[a photodiode's simulation (drift-diffusion, with r2SCANh's gap and AMSET on r2SCAN's bands)] In7SbSi8O28 (space group C2), wavelength: 310, thickness: 1000, diameter: 30, bias: 2, gap: own, bands: semilocal: photodiode f_3dB = 1.51 GHz, quantum efficiency η at λ = 310 nm = 95 %, bandwidth × quantum efficiency = 1.43 GHz, saturation photocurrent density = 140.3 A/cm²